crystal  space group  system  theory  remark  binding energy (positive for attraction) [eV]
Cu  Fm-3m  Mg-P pair (Mg on Cu's site and P on Cu's site), 108-site supercell, 2.67 Å apart, on lattice sites 2.53 Å apart, sharing 4 host neighbours  PBEsol on rescaled r2SCAN geometries  the same calculation in r2SCAN missed its lab check on indium's pairs in Cu and Ag  0.032